Simulation summary

crystal & case & theory & remark & shift in Hf 4f7/2 core ionisation energy relative to hafnium attached to 4 Cl in HfCl$_4$ gas [eV] \\
\hline
hydroxylated monoclinic HfO2(001), with 7.6 bridging OH per nm² & Hf atom (in ClHf; bonded to Cl, and to 4 O of the surface) of the adsorbed product of the step O-H* + (O)2HfCl2* → (O)3HfCl* + HCl (earlier: HfCl4 binds at O-H and loses Cl as HCl, then the grafted group loses Cl as HCl to another O-H), coverage 0.95 per nm² & HSE06 ΔSCF on r²SCAN+rVV10 geometries & not checked against measurements; the product may have lower forms; less sure for a transition metal in a compound & -3.23 \\